DFT results

| Formula | Space group | Method | Mass density [g/cm^3] | E_compound − E_competing phases [meV atom⁻¹] | Cohesive energy (E_coh) [eV/atom] | Fermi-level density of states [per eV per atom] |
|---|---|---|---|---|---|---|
| Ti3PdC2 | P63/mmc | DFT (r2SCAN) | 6.24 | 25 | 6.42 | 0.62 |
| MgTi3N4 | R-3m | DFT (r2SCAN) | 4.84 | 6 | 6.13 | 0.28 |